DFT results

Formula; Symmetry; Functional; Result; measured
hawleyite (cadmium sulfide); -; DFT-PBEsol; unit-cell parameter a 5.824 angstrom; a = 5.818 Å (β (cubic))
HfTiCu; P4/mmm; DFT-HSE06; average DOS within approximately ±0.2 eV of the Fermi level 0.384 states/eV per atom; -